Computed values

When Li2RuO3 (space group C2/m) is calculated with r²SCAN, the plasmonic quality −ε1/ε2 at 633 nm is 0.00, the reflectance at 633 nm is 10 %, the transmittance of daylight through a film 10 nm thick is 94 %, the contrast of the reflectance between polarisations at 633 nm is 15 points, the mean ε2 of the transitions between bands from 800 to 2500 nm is 9.3 and the mean absorption of a small sphere in water from 700 to 1350 nm is 12.5 μm² per μm³.